HfZrO4 (Pc), substitutional C impurity at the O site (CO), polar orthorhombic phase, Hf and Zr in alternate (001) planes, charge +2, at a 4-fold site of O, C1 symmetry, local vibrational mode: the highest of 2, mainly a stretch of O-C / PBEsol at r2SCAN's lattice (remark: its lab check passed, but had no case like this) / harmonic wavenumber: 869 cm-1
Si, substitutional Pt dopant paired with a C interstitial defect (Pt_Si–C_i), charge +1, Cs symmetry, local vibrational mode: the 2nd highest of 2 / RPBE at r2SCAN's lattice / harmonic wavenumber (64-site cell, one k-point): 677 cm-1
bare α-quartz SiO2(0001), closed by siloxane bridges, band of the Si-O stretch of O bonded to Hf and Si (mixed with the motion of the slab's own bonds; one mode per cell) at the reacting site after the step HfCl4 → HfCl3* + Cl*, supercell cross-section 1.4 nm² / GGA-PBEsol (remark: such values missed their lab check in r2SCAN+rVV10; the product may have lower forms) / harmonic wavenumber: 990 cm-1
GaP, P self-interstitial (P_i), charge +1, Cs symmetry, local vibrational mode: the 3rd highest of 6 found about its light atoms / r²SCAN (remark: further local modes may be missing) / harmonic wavenumber: 433 cm-1 / harmonic wavenumber (64-site cell, one k-point): 430 cm-1
amorphous Si2N2O with 1.7 NH2, 3.4 OH and 3.4 NH per nm², band of the bend of OH bonded to Si (the highest in wavenumber of 3 such; 2 modes per cell), 1.2 nm² cell / rev-vdW-DF2 (remark: such values missed their lab check in r2SCAN+rVV10; one small patch, and a learned potential made the glass) / harmonic wavenumber (intensity-weighted mean): 1000 cm-1
o-HfO2 (Pca21), substitutional Si impurity at the Hf site paired with a H interstitial defect (Si_Hf–H_i), charge -1, C1 symmetry, local vibrational mode: the 2nd highest of 6, a bend or wag of H across its bond to Si / PBEsol at r2SCAN's lattice / harmonic wavenumber: 888 cm-1
gaseous MoCl2I⁺, triplet, cation of: dichloroiodomolybdenum / ωB97X-D3(BJ) / harmonic wavenumber (mode 1 of 6 in ascending order): 13 cm-1 / harmonic wavenumber (mode 2 of 6 in ascending order): 72 cm-1 / harmonic wavenumber (mode 3 of 6 in ascending order): 108 cm-1 / harmonic wavenumber (mode 4 of 6 in ascending order): 300 cm-1 / harmonic wavenumber (mode 5 of 6 in ascending order): 476 cm-1 / harmonic wavenumber (mode 6 of 6 in ascending order): 508 cm-1
4H-SiC (P63mc), Ti on Si's site next to interstitial H, 4H polytype, charge -1, Cs symmetry, local vibrational mode: the highest of 3, mainly a stretch of Ti-H / PBEsol at r2SCAN's lattice / harmonic wavenumber: 1668 cm-1
fluorinated rutile SnO2(110), with 4.7 terminal F and 4.7 bridging F per nm², band of the skeletal bend at Sn bonded to two F and four O (mixed with the symmetric Sn-F stretch of F bonded to two Sn; 2 modes per cell), supercell cross-section 1.3 nm² / rev-vdW-DF2 (remark: such values missed their lab check in r2SCAN+rVV10) / harmonic wavenumber (intensity-weighted mean): 447 cm-1
GaN, substitutional Ca impurity at the Ga site paired with a substitutional P impurity at the N site (CaGa–PN), charge +1, C1 symmetry, local vibrational mode: the highest of 3, in a phonon gap / PBEsol at r2SCAN's lattice (remark: its lab check passed, but had no case like this) / harmonic wavenumber: 481 cm-1
amorphous Si3N4 surface carrying 4.3 × 10¹⁴ NH2/cm² and 4.3 × 10¹⁴ NH/cm², band of the N-H stretch of hydrogen-bonded NH bonded to two Si (2 modes per cell), supercell cross-section 1.2 nm² / r2SCAN+rVV10 (remark: such values missed their lab check in r2SCAN+rVV10; one small patch, and a learned potential made the glass) / harmonic wavenumber (intensity-weighted mean): 3447 cm-1 / harmonic wavenumber with D in place of H: 2523 cm-1
gaseous SnHI, name: hydridoiodotin / ωB97X-D3(BJ) / harmonic wavenumber (mode 1 of 3 in ascending order): 217 cm-1 / harmonic wavenumber (mode 2 of 3 in ascending order): 586 cm-1 / harmonic wavenumber (mode 3 of 3 in ascending order): 1776 cm-1
gaseous InH3, name: indium trihydride / ωB97X-D3(BJ) / harmonic wavenumber (mode 1 of 6 in ascending order): 625 cm-1 / harmonic wavenumber (mode 2 of 6 in ascending order): 625 cm-1 / harmonic wavenumber (mode 3 of 6 in ascending order): 636 cm-1 / harmonic wavenumber (mode 4 of 6 in ascending order): 1851 cm-1 / harmonic wavenumber (mode 5 of 6 in ascending order): 1851 cm-1 / harmonic wavenumber (mode 6 of 6 in ascending order): 1872 cm-1
Ge(100)-(2×1), with one OH and one H on each dimer, and every OH on the same side of the row, band of the Ge-H stretch of GeH bonded to three Ge (one mode per cell) at the reacting site after the step O-H* + Hf(NMe2)4 → O-Hf(NMe2)3* + HNMe2, 1.3 nm² cell / r2SCAN+rVV10 (remark: the product may have lower forms) / harmonic wavenumber: 2090 cm-1 / anharmonic wavenumber (Morse estimate): 2010 cm-1 / harmonic wavenumber with D in place of H: 1488 cm-1
monoclinic ZrO2 (P21/c), interstitial N, charge +3, C1 symmetry, local vibrational mode: the highest of 3, mainly a stretch of O-N / r²SCAN (remark: its lab check passed, but had no case like this) / harmonic wavenumber: 1285 cm-1 / harmonic wavenumber (¹⁵N in place of ¹⁴N at the defect's N): 1260 cm-1 / harmonic wavenumber (¹⁸O in place of ¹⁶O at an O 1.26 Å from the defect's N): 1260 cm-1
bare Co(0001), band of the symmetric C-H stretch of CH2 bonded to C and S (one mode per cell) at the reacting site after the step EtSH → SEt* + H* (EtSH dissociates at a bond to H), 0.8 nm² cell / rev-vdW-DF2 (remark: such values missed their lab check in r2SCAN+rVV10; the product may have lower forms) / harmonic wavenumber: 2957 cm-1
clean Si0.75Ge0.25(001)-2×1, band of the Si-H stretch of SiH bonded to Ge and two Si (one mode per cell) at the reacting site after the step Si2H6(g) → Si2H5* + H* (at the two atoms of one dimer (bare Si and bare Si)), supercell cross-section 2.4 nm² / rev-vdW-DF2 (remark: the product may have lower forms) / harmonic wavenumber: 2069 cm-1
gaseous MoCl(OH), name: chloro(hydroxo)molybdenum / ωB97X-D3(BJ) / harmonic wavenumber (mode 1 of 6 in ascending order): 103 cm-1 / harmonic wavenumber (mode 2 of 6 in ascending order): 371 cm-1 / harmonic wavenumber (mode 3 of 6 in ascending order): 396 cm-1 / harmonic wavenumber (mode 4 of 6 in ascending order): 636 cm-1 / harmonic wavenumber (mode 5 of 6 in ascending order): 690 cm-1 / harmonic wavenumber (mode 6 of 6 in ascending order): 3875 cm-1
hydroxyl-covered (0001) face of alpha-Al2O3 with 15.3 bridged OH groups/nm², band of the bend of OH bonded to two Al (the 2nd highest in wavenumber of 3 such; one mode per cell) at the reacting site before the step O-H* + MoF6 → O-MoF5* + HF, supercell cross-section 1.4 nm² / rev-vdW-DF2 (remark: such values missed their lab check in r2SCAN+rVV10; less sure, as it couples to atoms that were held) / harmonic wavenumber: 795 cm-1